First-principles data

HSE06 run on H interstitial near the amorphous HfO2/amorphous SiO2 interface, depth of 0.8 Å in amorphous HfO2 from interface 1, 1 O neighbor(s) in charge state +1, 2 Hf neighbor(s) in charge state -1 (remark: one site in one model; a metastable level; the H stays a proton, with its electrons on the stack's own atoms; this method missed its lab check; includes rebonding) finished: charge transition level above the a-HfO2 VBM for 0 → +1, at the fixed geometry of the initial charge state = 3.46 eV, relaxation energy after the vertical transition from charge 0 to +1 = 1.41 eV, configuration coordinate displacement ΔQ for the +1/0 transition = 22.5 amu^½ Å